Computed values

1. free pair of neutral nickel and copper atoms, lowest-energy electronic state found: scalar-relativistic r2SCAN HOMO energy at 0.25 Å -5.91 eV, HOMO energy at 0.3 Å -4.52 eV, HOMO energy at 0.35 Å -5.36 eV, HOMO energy at 0.4 Å -6.20 eV, HOMO energy at 0.45 Å -6.50 eV, HOMO energy at 0.5 Å -6.65 eV
2. free pair of neutral oxygen and krypton atoms, lowest-energy electronic state found: scalar-relativistic r2SCAN HOMO energy at 1 Å -5.30 eV, HOMO energy at 1.1 Å -5.58 eV, HOMO energy at 1.2 Å -5.82 eV, HOMO energy at 1.3 Å -6.02 eV, HOMO energy at 1.4 Å -6.15 eV, HOMO energy at 1.5 Å -6.24 eV
3. free pair of neutral argon and rhenium atoms, lowest-energy electronic state found: scalar-relativistic r2SCAN HOMO energy at 3.5 Å -4.77 eV
4. free pair of neutral titanium and gold atoms, lowest-energy electronic state found: scalar-relativistic r2SCAN HOMO energy at 2.2 Å -3.96 eV
5. free pair of neutral fluorine and krypton atoms, lowest-energy electronic state found: scalar-relativistic r2SCAN HOMO energy at 1 Å -2.69 eV, HOMO energy at 1.1 Å -2.65 eV, HOMO energy at 1.2 Å -2.69 eV, HOMO energy at 1.3 Å -2.89 eV, HOMO energy at 1.4 Å -3.41 eV, HOMO energy at 1.5 Å -4.18 eV
6. an isolated pair of neutral Xe and Hg atoms, lowest electronic state found: scalar-relativistic r2SCAN HOMO energy at 1.5 Å -3.64 eV, HOMO energy at 1.6 Å -3.73 eV, HOMO energy at 1.8 Å -3.95 eV, HOMO energy at 2 Å -4.28 eV, HOMO energy at 2.2 Å -4.70 eV, HOMO energy at 2.4 Å -5.14 eV
7. an isolated pair of neutral Ni and Au atoms, lowest electronic state found: scalar-relativistic r2SCAN HOMO energy at 0.8 Å -5.20 eV, HOMO energy at 0.9 Å -4.97 eV, HOMO energy at 1 Å -4.69 eV, HOMO energy at 1.1 Å -4.47 eV, HOMO energy at 1.2 Å -4.39 eV, HOMO energy at 1.3 Å -4.26 eV
8. free pair of neutral gallium and rubidium atoms, lowest-energy electronic state found: scalar-relativistic r2SCAN HOMO energy at 0.25 Å -3.77 eV, HOMO energy at 0.3 Å -3.44 eV, HOMO energy at 0.35 Å -4.23 eV, HOMO energy at 0.4 Å -6.09 eV, HOMO energy at 0.45 Å -3.97 eV, HOMO energy at 0.5 Å -3.09 eV
9. free pair of neutral carbon and rhodium atoms, lowest-energy electronic state found: scalar-relativistic r2SCAN HOMO energy at 0.45 Å -3.44 eV, HOMO energy at 0.5 Å -3.46 eV, HOMO energy at 0.6 Å -2.86 eV, HOMO energy at 0.7 Å -3.59 eV, HOMO energy at 0.8 Å -3.60 eV, HOMO energy at 0.9 Å -3.74 eV
10. free pair of neutral rubidium and bismuth atoms, lowest-energy electronic state found: scalar-relativistic r2SCAN HOMO energy at 0.35 Å -4.24 eV, HOMO energy at 0.4 Å -2.48 eV, HOMO energy at 0.45 Å -3.24 eV, HOMO energy at 0.5 Å -3.98 eV, HOMO energy at 0.6 Å -3.79 eV, HOMO energy at 0.7 Å -3.94 eV
11. free pair of neutral chlorine and thallium atoms, lowest-energy electronic state found: scalar-relativistic r2SCAN HOMO energy at 1.3 Å -4.12 eV, HOMO energy at 1.4 Å -4.27 eV, HOMO energy at 1.5 Å -4.48 eV, HOMO energy at 1.6 Å -4.73 eV, HOMO energy at 1.8 Å -5.34 eV, HOMO energy at 2 Å -5.96 eV
12. free pair of neutral osmium and bismuth atoms, lowest-energy electronic state found: scalar-relativistic r2SCAN HOMO energy at 1.6 Å -4.44 eV, HOMO energy at 1.8 Å -5.09 eV, HOMO energy at 2 Å -4.70 eV, HOMO energy at 2.2 Å -4.49 eV, HOMO energy at 2.4 Å -4.37 eV
13. an isolated pair of neutral Mg and Re atoms, lowest electronic state found: scalar-relativistic r2SCAN HOMO energy at 1.2 Å -3.60 eV, HOMO energy at 1.3 Å -3.33 eV, HOMO energy at 1.4 Å -3.73 eV, HOMO energy at 1.5 Å -4.00 eV, HOMO energy at 1.6 Å -4.36 eV, HOMO energy at 1.8 Å -3.89 eV
14. free pair of neutral yttrium and silver atoms, lowest-energy electronic state found: scalar-relativistic r2SCAN HOMO energy at 1.3 Å -3.57 eV, HOMO energy at 1.4 Å -3.49 eV, HOMO energy at 1.5 Å -3.44 eV, HOMO energy at 1.6 Å -3.33 eV, HOMO energy at 1.8 Å -3.01 eV, HOMO energy at 2 Å -3.48 eV
15. free pair of neutral scandium and lanthanum atoms, lowest-energy electronic state found: scalar-relativistic r2SCAN HOMO energy at 1.3 Å -2.85 eV, HOMO energy at 1.4 Å -3.09 eV, HOMO energy at 1.5 Å -2.69 eV, HOMO energy at 1.6 Å -2.43 eV, HOMO energy at 1.8 Å -2.22 eV, HOMO energy at 2 Å -2.63 eV
16. free pair of neutral chlorine and iron atoms, lowest-energy electronic state found: scalar-relativistic r2SCAN HOMO energy at 0.2 Å -4.16 eV, HOMO energy at 0.25 Å -4.44 eV, HOMO energy at 0.3 Å -3.53 eV, HOMO energy at 0.35 Å -3.03 eV, HOMO energy at 0.4 Å -4.43 eV, HOMO energy at 0.45 Å -4.49 eV